Computed values

* Si4GeSn3 (P2), -1% biaxial strain in the (001) plane: GFN1-xTB (tight binding) total energy per atom referenced to zero strain 1.208 meV per atom, average of the two in-plane principal stresses (tension taken as positive) -0.840 GPa
* orthorhombic SrPbTi2O6 (Pmm2), +1.5% shear, axes [001] and [100]: PBEsol total energy per atom referenced to zero strain 0.580 meV per atom, shear component of the stress tensor 1.053 GPa